Simulation summary

[harmonic transition-state theory on RPBE//rev-vdW-DF2] elementary step AlH(CH2CHCH2)* → AlH* + CH2CHCH2* on RhAl(110) with mixed Al/Rh termination: log10 kf(200 °C) in s⁻¹ = -3.1, log10 kf(300 °C) in s⁻¹ = -0.6, log10 kf(400 °C) in s⁻¹ = 1.2, log10 of the reverse rate constant in s⁻¹ at 300 °C, per site at unit coverages = 2.8
[harmonic transition-state theory on r2SCAN+rVV10//rev-vdW-DF2] SiHCl(ads) → SiCl(ads) + H(ads) on the Mo(321) surface (remark: the same calculation in rev-vdW-DF2 missed its lab check on barriers): log10 kf(200 °C) in s⁻¹ = 12.9, log10 kf(300 °C) in s⁻¹ = 13.0, log10 kf(400 °C) in s⁻¹ = 13.0, log10 of the reverse rate constant in s⁻¹ at 300 °C, per site at unit coverages = 8.0